Simulation summary

When the (010) surface of RuIrGe2 (Pmn21) (17.6 Å film) is calculated with PBEsol, the calculated band gap is 0.00 eV.
We ran PBE on a neutral C vacancy (V<sub>C</sub>) in 211 MAX phase AlTi<sub>2</sub>C (32-atom supercell) and found that its average outward displacement of the defect's nearest neighbors is 0.065 Å and its largest displacement magnitude among host-lattice atoms is 0.065 Å.
When the ordered Hf<sub>0.5</sub>Ti<sub>0.5</sub>Si(010) surface (P2<sub>1</sub>/m, #11) (3.7 Å thick film) is calculated with LDA, the electron work function is 4.40 eV.
When Al<sub>2</sub>CdSe<sub>4</sub> (C2, #5) is calculated with r2SCAN (remark: doubtful), the hole effective mass m<sub>h</sub>* harmonically averaged over directions is 0.610 mₑ.
When Bi<sub>2</sub>Pt (I4/mmm, #139) is calculated with MACE-MPA-0 (machine-learned potential), the incompressibility is 42 GPa.
When a Bi atom occupying a Pb lattice site (Bi<sub>Pb</sub>) in PbSn<sub>3</sub>In<sub>4</sub> (I-42m, #121) (1 in every 4 substituted) is calculated with r²SCAN+rVV10, the density of states within about 0.4 eV of the Fermi energy is 0.496 states/eV per atom.
When the hcp Pd(0001) surface (9.3 Å thick film) is calculated with PBEsol (remark: doubtful: it includes the strain energy of another functional's geometry), the specific surface energy is 1.61 J m⁻². Experimentally, Pd (fcc, Fm-3m) has a mean surface energy of 2.1 J/m².
We ran PW91 on MnAu2Al (Fm-3m) and found that its density of states within about 0.2 eV of the Fermi energy is 0.398 states/eV per atom, its average electron speed at the Fermi level is 8.172 10⁵ m/s, its spin polarization near E<sub>F</sub> is -30.82 % and its largest on-site spin moment is 4.023 Bohr magnetons.
We ran AM05 on Mg3Hg3Se5S (Cm) and found that its average volume per atom is 27.5 Å³ per atom.
When neutral antisite S on the Se sublattice (S<sub>Se</sub>) (site 1 of 2) in a sheet of Hf<sub>3</sub>S<sub>4</sub>Se<sub>2</sub> (27-atom supercell) is calculated with MS2, the calculated max. energy gap near E<sub>F</sub> is 1.239 eV and the calculated HOMO-LUMO gap is 1.239 eV.
We ran LDA on a Zn atom occupying a Co lattice site (Zn<sub>Co</sub>) in CaF2-type CoSi<sub>2</sub> (1 in every 8 substituted) and found that its density of states within about 0.4 eV of the Fermi energy is 0.255 states/eV per atom.
We ran r²SCAN+D3(BJ) on SnTi<sub>3</sub>Na<sub>8</sub>O<sub>12</sub> (C2, #5) (remark: doubtful: it includes the strain energy of another functional's geometry) and found that its mixing energy relative to Na<sub>2</sub>TiO<sub>3</sub> and Na<sub>2</sub>SnO<sub>3</sub> in the C2/c structure is 14.66 meV/atom.